lithium metatantalate in R3m
functional: r2SCAN
average partial charge on lithium by Bader partitioning: 0.92 e
average partial charge on tantalum by Bader partitioning: 3.04 e
average partial charge on oxygen by Bader partitioning: -1.32 e

ZnIn5Ga4 in C2/m
functional: r2SCAN
Zn–Ga nearest-neighbor distance: 2.63 Å
Ga–Ga nearest-neighbor distance: 2.77 Å
In–Ga nearest-neighbor distance: 2.87 Å

NpIBr6 in C2/m
functional: r2SCAN+rVV10
density-of-states mass of conduction electrons: 28 m0
NC (300 K): 3.8e+21 cm⁻³
gap to the next-higher conduction band in the same spin channel: 0.00 eV
effective mass (holes): 7.1 m0
hole DOS effective mass: 9.6 m0
hole effective density of states (Nv) at 300 K: 7.4e+20 cm⁻³

Ga3Ta2 in C2/m
functional: r2SCAN
elastic constant C11: 300 GPa
elastic constant C12: 85.6 GPa
elastic constant C13: 72.4 GPa
elastic constant C22: 230 GPa
elastic constant C23: 137 GPa
elastic constant C33: 237 GPa